DFT results

tetragonal AgZn₂Ga(110) slab in P4/mmm, 7.2-Å-thick slab; DFT (LDA); mean density of states in a window of roughly ±0.2 eV centred on EF: 0.287 states/eV per atom
monoclinic BaC₂(010) slab in C2/c, 9.4-Å-thick slab; HSEsol; theoretical E_gap: 3.12 eV
NbMoPt2Al4 in Pmm2, neutral Pt vacancy (next to 6 Al, 4 Nb and 2 Pt), 32-atom cell; DFT-r2SCAN; mean density of states in a window of roughly ±0.4 eV centred on EF: 0.517 states/eV per atom
tetragonal Hf₄Se(100) slab in I-42d, 4.1-Å-thick slab; DFT-HSE06; theoretical E_gap: 0.00 eV